Simulation summary

When a Ga atom (bonded to 4 O; 3.20 Å from the defect) at an O vacancy holding one H (charge -1; as H on metal; the missing O was bonded to 3 In and 1 Zn; nearest metals Zn at 1.6 Å, In at 2.0 Å, In at 2.3 Å, In at 2.5 Å and Ga at 3.6 Å) in amorphous InGaZnO4 (a-InGaZnO4) is calculated with DFT (r2SCAN) (remark: not checked against measurements; a learned potential made the glass; metals trap two of the electrons, and in HSE06 such forms are almost never as stable as charge +1; without the cell's charged background, about 0.2 eV higher per unit of positive charge; with the core hole its sign may differ), the Ga 1s BE shift (initial state only) vs. mean Ga BE of the defect-free film is -0.35 eV and the initial-state Ga 1s core-level binding energy shift relative to the same atom in the defect-free structure is -0.25 eV. We ran DFT (r2SCAN) on a Ga atom (bonded to 4 O; 3.45 Å from the defect) at an O vacancy holding one H (charge -1; as H on metal; the missing O was bonded to 3 Ga; nearest metals Ga at 1.1 Å, Ga at 1.6 Å, Ga at 2.5 Å, Ga at 3.1 Å and Ga at 3.4 Å) in amorphous Ga2O3 (a-Ga2O3) (remark: not checked against measurements; a learned potential made the glass; metals trap two of the electrons, and in HSE06 such forms are almost never as stable as charge +1; without the cell's charged background, about 0.2 eV higher per unit of positive charge; with the core hole its sign may differ) and found that its Ga 1s BE shift (initial state only) vs. mean Ga BE of the defect-free film is -0.24 eV and its initial-state Ga 1s core-level binding energy shift relative to the same atom in the defect-free structure is -0.14 eV. We ran DFT (r2SCAN) on a Ga atom (neighbours O at 1.85, 1.86 and 1.87 Å; H at 1.67 Å; nearest metal Zn at 3.08 Å; 1.67 Å from the defect) at an O vacancy holding one H (charge -1; as H on metal; the missing O was bonded to 2 Ga and 1 Zn; nearest metals Zn at 1.7 Å, Ga at 1.8 Å, Ga at 2.6 Å, Zn at 2.9 Å and In at 3.2 Å) in a-In–Ga–Zn–O with cation ratio In:Ga:Zn = 2:1:2 (remark: not checked against measurements; a learned potential made the glass; it may ionize in a larger cell; metals trap two of the electrons, and in HSE06 such forms are almost never as stable as charge +1; includes a lasting rearrangement of the glass; without the cell's charged background, about 0.2 eV higher per unit of positive charge; with the core hole its sign may differ) and found that its Ga 1s BE shift (initial state only) vs. mean Ga BE of the defect-free film is 0.44 eV and its initial-state Ga 1s core-level binding energy shift relative to the same atom in the defect-free structure is 0.49 eV. We ran DFT (r2SCAN) on a Ga atom (bonded to 4 O; 3.82 Å from the defect) at an O vacancy (charge 0; the missing O was bonded to 3 In; nearest metals In at 1.3 Å, In at 1.9 Å, In at 2.6 Å, In at 3.6 Å and Zn at 3.8 Å) in amorphous In-Ga-Zn oxide (In:Ga:Zn = 3:1:2) (remark: not checked against measurements; a learned potential made the glass; with the core hole its sign may differ) and found that its Ga 1s BE shift (initial state only) vs. mean Ga BE of the defect-free film is -0.34 eV and its initial-state Ga 1s core-level binding energy shift relative to the same atom in the defect-free structure is -0.09 eV. We ran DFT (r2SCAN) on a Ga atom (bonded to 4 O; 2.60 Å from the defect) at an O vacancy (charge +2; the missing O was bonded to 2 In and 1 Ga; nearest metals In at 2.1 Å, In at 2.4 Å, Ga at 2.6 Å, Ga at 3.6 Å and In at 3.7 Å) in amorphous indium gallium oxide with an atomic In:Ga ratio of 1:1 (remark: not checked against measurements; a learned potential made the glass; includes a lasting rearrangement of the glass; without the cell's charged background, about 0.2 eV higher per unit of positive charge; with the core hole its sign may differ) and found that its Ga 1s BE shift (initial state only) vs. mean Ga BE of the defect-free film is -0.15 eV and its initial-state Ga 1s core-level binding energy shift relative to the same atom in the defect-free structure is -0.01 eV. We ran DFT (r2SCAN) on a Ga atom (bonded to 4 O; 3.30 Å from the defect) at interstitial H (charge -1; as a hydroxyl; nearest metals In at 2.6 Å, In at 2.6 Å, In at 2.8 Å, Zn at 3.1 Å and In at 3.2 Å) in amorphous In-Ga-Zn oxide (In:Ga:Zn = 2:2:1) (remark: not checked against measurements; a learned potential made the glass; metals trap two of the electrons, and in HSE06 such forms are almost never as stable as charge +1; includes a lasting rearrangement of the glass; without the cell's charged background, about 0.2 eV higher per unit of positive charge; with the core hole its sign may differ) and found that its Ga 1s BE shift (initial state only) vs. mean Ga BE of the defect-free film is 0.27 eV and its initial-state Ga 1s core-level binding energy shift relative to the same atom in the defect-free structure is -0.05 eV. When a Ga atom (with a share of the trapped electrons; neighbours O at 1.81, 1.87 and 1.93 Å; nearest metal In at 2.90 Å; 1.49 Å from the defect) at an O vacancy (charge 0; the missing O was bonded to 3 In and 1 Ga; nearest metals Ga at 1.5 Å, In at 1.8 Å, In at 2.3 Å, In at 2.8 Å and In at 3.8 Å) in a-In–Ga–Zn–O with cation ratio In:Ga:Zn = 4:1:1 is calculated with DFT (r2SCAN) (remark: not checked against measurements; a learned potential made the glass; with the core hole its sign may differ), the Ga 1s BE shift (initial state only) vs. mean Ga BE of the defect-free film is 0.32 eV and the initial-state Ga 1s core-level binding energy shift relative to the same atom in the defect-free structure is 0.38 eV. When a Ga atom (bonded to 4 O; 3.28 Å from the defect) at interstitial H (charge -1; as H on metal; nearest metals Ga at 1.6 Å, In at 2.1 Å, Ga at 2.9 Å, Ga at 3.3 Å and Ga at 3.7 Å) in a-In–Ga–Zn–O with cation ratio In:Ga:Zn = 2:1:1 is calculated with DFT (r2SCAN) (remark: not checked against measurements; a learned potential made the glass; usually not the lowest form at this charge; includes a lasting rearrangement of the glass; without the cell's charged background, about 0.2 eV higher per unit of positive charge; with the core hole its sign may differ), the Ga 1s BE shift (initial state only) vs. mean Ga BE of the defect-free film is -0.14 eV and the initial-state Ga 1s core-level binding energy shift relative to the same atom in the defect-free structure is -0.03 eV.